the gas-phase dissociation Zr(OMe)3(SMe)⁺ → Zr(OMe)2(SMe) + OCH3⁺ (rearranged) by ωB97M-V//ωB97X-D3(BJ) (remark: not checked against measurements) → 0 K dissociation energy 4.15 eV
gas-phase dissociation HfEt(NMe2)3⁻ → Hf(NMe2)3 + C2H5⁻ by ωB97M-V//ωB97X-D3(BJ) (remark: not checked against measurements; the ion is at best metastable) → 0 K dissociation energy 2.83 eV
reaction GeCl2(PH3)⁺(g) → GeCl(PH3)(g) + Cl⁺(g) by ωB97M-V//ωB97X-D3(BJ) (remark: not checked against measurements) → 0 K dissociation energy 8.27 eV
gas-phase dissociation SeMeBr⁻ → SeMe + Br⁻ by ωB97M-V//ωB97X-D3(BJ) (remark: not checked against measurements) → 0 K dissociation energy 0.44 eV